cubic yttrium(III) oxide [Ia-3], electrons as charge carriers by HSE06+SOC => Seebeck coefficient S at T = 900 K and doping concentration 1e+18 cm⁻³ -558 μV K⁻¹, Seebeck coefficient S at T = 900 K and doping concentration 1e+19 cm⁻³ -361 μV K⁻¹, Seebeck coefficient S at T = 900 K and doping concentration 1e+20 cm⁻³ -176 μV K⁻¹, Seebeck coefficient S at T = 900 K and doping concentration 1e+21 cm⁻³ -49 μV K⁻¹
O3-RhNaO2 by r2SCAN meta-GGA => convex hull distance ΔE_hull 0.0 meV atom⁻¹, cohesion energy 4.40 eV atom⁻¹, ρ_calc 6.11 g/cm^3
FeCaTeO6 [P312] by r2SCAN+U and PBEsol+U => static k value 13.8
Ba3AlHO4 [Pnma] by r2SCAN meta-GGA => RMS atomic displacement (Ba, a axis, 298 K) 0.089 Å, square root of the b-axis mean-square displacement of Ba at 298 K 0.085 Å, square root of the c-axis mean-square displacement (MSD) of Ba at 298 K 0.095 Å, RMS atomic displacement (Al, a axis, 298 K) 0.076 Å, square root of the b-axis mean-square displacement of Al at 298 K 0.072 Å, square root of the c-axis mean-square displacement (MSD) of Al at 298 K 0.077 Å